SiSn (F-43m) (+0.75% biaxial strain in the (111) plane) was studied in PET-OMat-S (machine-learned potential), where its energy relative to the unstrained cell equals 1.264 meV/atom and its mean in-plane stress, positive in tension equals 0.927 GPa. wurtzite InP (P63mc, #186) (-1.6% isotropic strain within the (10-10) plane) was studied in PBEsol, where its energy relative to the unstrained cell equals 5.162 meV/atom and its mean in-plane stress, positive in tension equals -2.046 GPa. Within r2SCAN+rVV10, GeSbTe3 (R3m, #160) (+4.5% isotropic strain within the (0001) plane) (remark: doubtful) is found to have an energy relative to the unstrained cell of 24.60 meV/atom. Mg3BN3 (P4/mmm, #123) (+2% isotropic strain within the (001) plane) was studied in PBEsol, where its energy relative to the unstrained cell equals 6.865 meV/atom and its mean in-plane stress, positive in tension equals 5.055 GPa. Within PET-MAD-S 1.6+D3(BJ) (machine-learned potential), monoclinic AlNbO4 (uniaxial [010] strain of -0.75%) is found to have an energy relative to the unstrained cell of 0.548 meV/atom and a uniaxial stress, positive in tension of -2.058 GPa. A sheet of WMo2S6 (+4.5% biaxial strain in its plane) was studied in Stillinger-Weber (force field), where its energy relative to the unstrained cell equals 43.54 meV/atom and its mean in-plane stress, positive in tension equals 4.944 N/m. Within PBEsol, CrMnPt6 (P4/mmm, #123) (+1% isotropic strain within the (110) plane) (remark: doubtful) is found to have an energy relative to the unstrained cell of 3.824 meV/atom. SnZrO3 (Amm2, #38) (+0.5% isotropic strain within the (010) plane) was studied in PET-OMat-S (machine-learned potential), where its energy relative to the unstrained cell equals 0.437 meV/atom and its mean in-plane stress, positive in tension equals 0.922 GPa. CdHg3S4 (R3m) (+2.4% uniaxial strain along [11-20], other dimensions held) was studied in SevenNet-l3i5+D3(BJ) (machine-learned potential), where its energy relative to the unstrained cell equals 3.522 meV/atom and its uniaxial stress, positive in tension equals 1.800 GPa. Within PET-OMAD-S (machine-learned potential), IrAl8 (I4/mmm, #139) (-0.75% isotropic strain within the (110) plane) is found to have an energy relative to the unstrained cell of 0.986 meV/atom and a mean in-plane stress, positive in tension of -1.378 GPa. Within EAM (force field), CoPt2Ni9 (P-3m1) (-0.5% biaxial strain in the (0001) plane) is found to have an energy relative to the unstrained cell of 0.687 meV/atom and a mean in-plane stress, positive in tension of -1.992 GPa. Within MACE-MPA-0 (machine-learned potential), LuNi4Ga2Al (R-3m) (-0.5% biaxial strain in the (10-10) plane) is found to have an energy relative to the unstrained cell of 0.225 meV/atom and a mean in-plane stress, positive in tension of -0.518 GPa. Within PET-MAD-S 1.6 (machine-learned potential), Ba3Ag2Sb4 (C2/m) (+4.5% shear strain between [001] and [010]) is found to have an energy relative to the unstrained cell of 3.076 meV/atom and a shear stress of 0.648 GPa. chalcopyrite CuGaTe2 (+3% [100] uniaxial strain, lateral dimensions fixed) was studied in LDA, where its energy relative to the unstrained cell equals 6.127 meV/atom and its uniaxial stress, positive in tension equals 2.484 GPa. Within PBEsol, pseudowollastonite-type SrSiO3 (-1% isotropic strain within the (010) plane) is found to have an energy relative to the unstrained cell of 1.491 meV/atom and a mean in-plane stress, positive in tension of -1.449 GPa. Within PBEsol, Ruddlesden-Popper Ba4Zr3S10 (I4/mmm, #139) (+3% [110] uniaxial strain, lateral dimensions fixed) is found to have an energy relative to the unstrained cell of 7.783 meV/atom and a uniaxial stress, positive in tension of 3.155 GPa. InBr (Cmcm) (-3% biaxial strain in the (010) plane) was studied in AM05, where its energy relative to the unstrained cell equals 6.952 meV/atom and its mean in-plane stress, positive in tension equals -1.200 GPa. Within PET-OMat-S (machine-learned potential), Y2CuGe6 (Amm2, #38) (uniaxial [010] strain of +1%) is found to have an energy relative to the unstrained cell of 0.564 meV/atom and a uniaxial stress, positive in tension of 0.938 GPa. ordered GaI0.5Br0.5 (C2/m, #12) (under biaxial strain of -2.4% in the (001) plane, other dimensions fixed) was studied in rev-vdW-DF2, where its energy relative to the unstrained cell equals 7.328 meV/atom and its mean in-plane stress, positive in tension equals -1.363 GPa. CrV2MoO6 (R3, #146) (under biaxial strain of -2.4% in the (0001) plane, other dimensions fixed) was studied in PBEsol (remark: doubtful), where its energy relative to the unstrained cell equals 17.55 meV/atom. Within EAM (force field), Pt2Al3 (P-3m1, #164) (+2% [11-20] uniaxial strain, lateral dimensions fixed) (remark: doubtful: the cell's symmetry or starting geometry may have kept it from a lower structure) is found to have an energy relative to the unstrained cell of 1.275 meV/atom and a uniaxial stress, positive in tension of 0.969 GPa. CuGePS (R3m) (+1.5% shear strain between [0001] and [1-100]) was studied in r2SCAN, where its energy relative to the unstrained cell equals 0.573 meV/atom, its shear stress equals 0.652 GPa and its density of states within about 0.2 eV of the Fermi level equals 0.041 states/eV per atom. AuCu5Sn6 (C2/m, #12) (+4.5% shear deformation between [001] and [010]) was studied in PBEsol (remark: doubtful), where its energy relative to the unstrained cell equals 2.674 meV/atom. ordered In0.875Ga0.125Te0.375Se0.625 (P3m1, #156) (+1.5% isotropic strain within the (0001) plane) was studied in MACE-MPA-0+D3(BJ) (machine-learned potential), where its energy relative to the unstrained cell equals 2.829 meV/atom and its mean in-plane stress, positive in tension equals 0.940 GPa.